Simulation summary

Calculations on Cd on Ga's site in β-Ga2O3 (space group C2/m) (charge +1, spin 1, on the Ga site with 6 O at a mean 2.00 Å, about Cs symmetry, nucleus: Ga with 4 O at 1.82 to 1.89 Å, 3.33 Å from the atom with the most spin) with PBEsol on HSE06 geometries yield a ⁶⁹Ga quadrupole coupling constant of 20.9 MHz and a site spin magnetisation (Voronoi-cell integration) of 0.000 electrons.
Calculations on a Ga atom (neighbours O at 1.85, 1.85, 1.87 and 1.90 Å; nearest metal In at 2.97 Å; 3.08 Å from the defect) at an O vacancy holding one H (charge 0; as H on metal; the missing O was bonded to 3 Ga; nearest metals Ga at 1.6 Å, Ga at 2.2 Å, Ga at 2.6 Å, Ga at 2.8 Å and Ga at 3.1 Å) in In-Ga-O in the amorphous phase (In:Ga at. ratio 1:2) with r2SCAN meta-GGA (remark: a learned potential made the glass; this form is never the stable one in HSE06) yield a s-orbital spin population in the atom's PAW sphere of 0.001 electrons, a spin-up minus spin-down p occupancy of the atom's PAW sphere of 0.001 electrons and a net spin of d character in the atom's projector augmented-wave sphere of 0.001 electrons.
Calculations on a Si atom (in ClH2Si; bonded to 2 H and Cl, and to Pt of the surface) of the adsorbed product of the step SiH2Cl2 → SiH2Cl* + Cl* on bare Pt(111) surface (θ = 0.94 nm⁻²) with PBEsol ΔSCF on r2SCAN+rVV10 geometries (remark: its lab check passed, but had no case like this; the program warned about the relaxation's electronic state; the product may have lower forms) yield a Si 2p3/2 core-level binding energy (CLBE, Fermi-level reference, aligned to one measured peak) of 100.15 eV.
Calculations on Mg on Ga's site next to interstitial H in zinc-blende GaAs (space group F-43m) (charge 0, Cs symmetry, local vibrational mode: the highest of 5, mainly a stretch of As-H) with PBEsol at r2SCAN's lattice (remark: the cell may be too small; rough, as the stretch pulls hard on its neighbours) yield a harmonic wavenumber for a supercell of 64 lattice sites with single-k-point sampling of 1903 1/cm.
Calculations on gaseous Hf(iPr)(OMe)3 (name: isopropyltrimethoxohafnium) with binary-encounter-Bethe (BEB) theory on G0W0 levels//ωB97X-D3(BJ) (remark: not checked against measurements) yield a maximum total electron-impact ionization cross section of 29.0 Å² and an electron energy at the ionization cross section maximum of 76 eV.
With PBEsol on HSE06 geometries, we obtain for the O–Ti complex (O_i–Ti_Si) in 4H-carborundum (4H polytype, charge +1, spin 1/2, on the quasi-cubic site of Si, about Cs symmetry, nucleus: Si with 4 C at 1.87 to 1.91 Å, 4.75 Å from the atom with the most spin) (remark: the isotropic part lacks core polarization) an isotropic ²⁹Si hyperfine parameter A_iso of -16.3 MHz and an axial spin-dipolar term b of the ²⁹Si A-tensor (A∥ = a_iso + 2b) of -3.74 MHz.
Calculations on interstitial O near the interface of SiO2 on GaN(1-100) (0.5 Å into the amorphous SiO2 from interface 1, bonded to 2 Si at charge 0, bonded to 2 Si at charge -2) with HSE06 hybrid DFT (remark: one site in one model; the defect moves or rebonds away from this site) yield an integrated spin density in charge state -1 of 1 μ_B, a length of the shortest bond formed by the O atom, with Si, charge state -1 of 1.620 angstrom, an IAO atomic charge of O for the defect in charge state -1 of -0.90 e and a highest Hirshfeld atomic spin density, on N, q = -1 of 0.53 μ_B.
Calculations on R3m InGaZnO4 with 11.1% of the Zn atoms replaced by P (1.4×10²¹ cm⁻³) (periodically doped crystal, Ga and Zn segregated by layer, neutral dopants in a Cs configuration, cell held at the pristine r2SCAN size and shape, no spin-orbit interaction) with LAK on r2SCAN geometries (remark: not checked against measurements; the host is distorted throughout the cell; another form is close in energy, and other methods may prefer it) yield a ΔE_CBM (doped minus undoped, host cores aligned) of 0.292 eV, a CBM spectral weight of 66 % and a P character of the CBM of 10 %.
Calculations on the As–Al complex (AsSi–AlSi) in quartz (silicon dioxide) (space group P3_221, #154) (total spin moment of 1 μB in the +1 charge state and 0 μB in the 0 charge state) with HSE06 hybrid DFT (remark: such values missed their lab check) yield a ħω_eff, charge state q = +1, along the +1/0 configuration coordinate of 34 meV, a structural relaxation energy of the q = 0 state from the atomic positions of the q = +1 state of 1.30 eV, a Huang–Rhys S of the final charge state 0 after a vertical transition at the geometry of charge state +1 of 23, a ħω_eff, charge state q = 0, along the +1/0 configuration coordinate of 47 meV and an emission FWHM at 0 K for electron capture in charge state +1 of 0.71 eV.
Calculations on the vacancy–Si complex (VN–SiAl) in wurtzite aluminium nitride (charge -3, spin 1/2, about Cs symmetry, nucleus: Al with 4 N at 1.83 to 2.03 Å, 2.77 Å from the atom with the most spin) with r2SCAN on HSE06 geometries yield a site spin magnetisation (Voronoi-cell integration) of -0.005 electrons.
Calculations on a single phosphorus atom on the (100) face of gold with DFT (PBEsol) (remark: not checked against measurements) yield an E_ads (vs. isolated atom, negative = bound) of -4.594 eV.
With r2SCAN molecular dynamics, we obtain for the recoil ejection of MoH from the surface of initially clean Mo(110) with 3.6 H atoms added per nm² (collective kick of the MoH unit (shared ligands in) along the surface normal, outward, 10 Mo–Mo and 2 H–Mo bonds to the surface, Mo at −1.07 Å relative to the highest atom, 0.84 nm² cell, 0 K, one 8.011 eV trajectory, departing species = kicked atoms with ligands that went along, minus any shed) a maximum decelerating force on the outgoing fragment of 2.93 eV/Å and a height gained by the departing fragment at the maximum pull-back force of 0.54 angstrom.
With PBEsol ΔSCF on r2SCAN geometries, we obtain for the Hf–Ca complex (HfY–CaY) in C-type yttrium(III) oxide (charge 0, on the Y site with 6 O at 2.25 to 2.33 Å and the Y site with 6 O at 2.28 Å, atom: Hf with 6 O at 2.05 to 2.21 Å, part of the defect) (remark: such values missed their lab check, which had only other elements; the frozen core may make Hf's shifts 10 to 20% too large) a Hf 4f BE shift referenced to the hafnium-on-yttrium defect with charge +1 of -0.34 eV.
Calculations on the reaction Rh(C2H4)(Cp)* → Rh(C2H4)* + (Cp)* on Rh(211) with harmonic transition-state theory on optB88-vdW//rev-vdW-DF2 (remark: the same calculation in rev-vdW-DF2 missed its lab check on barriers; an adsorbate's ring lies on the surface, and has nearly left its metal; no saddle, as the path falls straight to the products) yield a lg(k_fwd/s⁻¹) at 200 °C of 12.5, a lg(k_fwd/s⁻¹) at 300 °C of 12.6 and a lg(k_fwd/s⁻¹) at 400 °C of 12.6.
Calculations on gaseous In(SiH3)2 (name: bis(silyl)indium) with binary-encounter-Bethe (BEB) theory on G0W0 levels//ωB97X-D3(BJ) (remark: not checked against measurements) yield a Maxwellian electron-impact ionization rate coefficient at Te = 2 eV of 1.1e-15 m³/s, a Maxwellian electron-impact ionization rate coefficient at Te = 3 eV of 6.4e-15 m³/s, a Maxwellian electron-impact ionization rate coefficient at Te = 5 eV of 3.1e-14 m³/s and a Maxwellian electron-impact ionization rate coefficient at Te = 10 eV of 1.3e-13 m³/s.
Calculations on a surface W atom (bonded to 10 W, and to Br of the adsorbate; level with the adsorbate-free surface's top heavy atom; one of 6 alike) beside reacted Br2 (split into 2 × Br (on W)) on bare W(110) (coverage 0.88 per nm²) with r2SCAN+rVV10 (remark: other products may be lower) yield a min. W-W bond distance of 2.69 angstrom, a largest bonded W–W distance of 3.17 angstrom and a d(W–Br_ads) of 2.64 angstrom.